First-principles data

Compound & Space group & Method & Formation enthalpy [eV atom⁻¹] \\
\hline
tetragonal TlPb$_4$LaSe$_6$ & I4$_1$/amd & r²SCAN+rVV10 & -0.97 \\